Simulation summary

Q: What does DD-PBE0 on HSE06 geometries give for a substitutional strontium impurity at the hafnium site (Sr_Hf) in ordered Hf0.5Zr0.5O2 (space group #7) (polar orthorhombic phase, Hf and Zr in alternate (001) planes, charge -1, spin 1/2, about C1 symmetry, nucleus: Zr with 7 O at 2.01 to 2.35 Å, 2.1 Å from the atom with the most spin) (remark: this charge is never the stable one; the isotropic part is numerically unsure by about 3 MHz; the isotropic part lacks core polarization)?
A: The ⁹¹Zr isotropic hyperfine coupling constant is 13.6 MHz.

Task: estimate the DD-PBE0 on HSE06 geometries result for the carbon–carbon complex (C_O–C_O) in monoclinic zirconium(IV) oxide (charge -1, spin 1/2, on the O site with 4 Zr at a mean 2.21 Å and the O site with 3 Zr at a mean 2.09 Å, about C1 symmetry, nucleus: Zr with 6 O at 2.03 to 2.51 Å and 1 C at 2.26 Å, 2.26 Å from the atom with the most spin) (remark: hardly checked against measurements for such a metal; this charge is never the stable one; much of the isotropic part may be the PAW potential's error; the isotropic part is numerically unsure by about 3 MHz; the orbital term is left out, and may be large; the isotropic part lacks core polarization).
Answer: ⁹¹Zr isotropic hyperfine coupling constant 26.9 MHz

Q: What does r2SCAN on HSE06 geometries give for the zirconium–tantalum complex (Zr_Hf–Ta_Hf) in o-hafnium(IV) oxide (space group #29) (charge 0, spin 1/2, about C1 symmetry, nucleus: Zr with 7 O at 2.04 to 2.28 Å, part of the defect, 3.77 Å from the atom with the most spin) (remark: hardly checked against measurements for such a metal; the isotropic part is numerically unsure by about 3 MHz; the electron may be partly the host's own; the isotropic part lacks core polarization; in a test radical the isotropic part was over 25% off the all-electron value)?
A: The ⁹¹Zr isotropic hyperfine coupling constant is 6.77 MHz.